Calculated properties

When the calcium zinc phosphide Ca₃Zn₂P₄ [C2/m] (for T = 300 K) is calculated with DFT (r2SCAN), the frequency below which heat is carried in 100 nm grains (50%) is 79 cm-1 and the frequency below which heat is carried in 100 nm grains (90%) is 186 cm-1.

When Tl3Sc3PaS8 [R-3m] (at 300 K) is calculated with r2SCAN+rVV10, the frequency below which heat is carried in 100 nm grains (50%) is 70 cm-1 and the frequency below which heat is carried in 100 nm grains (90%) is 249 cm-1.

We ran DFT (r2SCAN) on NbScSi₂O₈ [I4̄m2] (for T = 300 K) and found that its frequency below which heat is carried in 100 nm grains (50%) is 141 cm-1 and its frequency below which heat is carried in 100 nm grains (90%) is 341 cm-1.

When MgIrTaO6 [P42nm] (at 300 K) is calculated with DFT (r2SCAN), the frequency below which heat is carried in 100 nm grains (50%) is 84 cm-1 and the frequency below which heat is carried in 100 nm grains (90%) is 214 cm-1.